Crystal, Space group, System, Method, ΔE vs. competing phases (all Li extracted) [meV atom⁻¹], E_hull after complete Li extraction [meV atom⁻¹]
LiFeP2O7, C2, element: Li, "the removal of an element (r2SCAN+U, with a rival that only a learned potential relaxed), in part estimated by learned potentials", 107, 107